| compound | symmetry | theory | ratio of the second-greatest to the greatest of the three principal plasma energies | share of sunlight that a flat surface absorbs [%] | transmittance of daylight through a film 10 nm thick [%] | plasmonic quality −ε1/ε2 at 633 nm | contrast of the reflectance between polarisations at 633 nm [points] |
|---|---|---|---|---|---|---|---|
| KCu2Se2 | I4/mmm | r²SCAN+rVV10 | 1 | 67 | 77 | 0.00 | 5 |